| compound | space group | theory | result |
|---|---|---|---|
| BaAgNiF6 | C2 | r²SCAN+U | m<sub>h</sub> at 11° to [100] 8.8 m_0 |
| Sr2Zn3GaGe4 | P-4m2 | r2SCAN | zz component of the Sr electric-field-gradient tensor in its principal axis system 1.56 ×10²¹ V/m²; EFG asymmetry parameter η at the Sr site 0.43; magnitude of the Sr quadrupole coupling constant 11.5 MHz; highest-frequency Sr NQR line 1.88 MHz; zz component of the Ga electric-field-gradient tensor in its principal axis system -4.38 ×10²¹ V/m²; EFG asymmetry parameter η at the Ga site 0.00 |